First-principles data

Task: estimate the RPBE result for Ta at the Σ5 (210)[001] symmetric tilt grain boundary in bcc Mo (boundary loaded with 1.13 solute atoms per nm²) (remark: the same calculation in r2SCAN missed its lab check).
Answer: segregation energy from its most stable site in bulk Mo (negative if bound) (most stable site) -0.13 eV